Simulation summary

DFT-PBEsol gives CrB-type NiB an electronic density of states near the Fermi level (within about 0.2 eV) of 0.285 states/eV per atom and a Fermi velocity averaged over the Fermi surface of 4.546 10⁵ m/s. HSE06+D3(BJ) predicts that TiS₃ (Cmcm, No. 63) (+0.75% isotropic strain within the (010) plane) has a theoretical lowest direct band-gap energy E_dir of 0.962 eV, an energy relative to the unstrained structure of 0.760 meV per atom and a ⟨σ_∥⟩ (tension positive) of 1.331 GPa. Experiment gives unstrained TiS3 (P21/m) a band gap of 1.3 eV.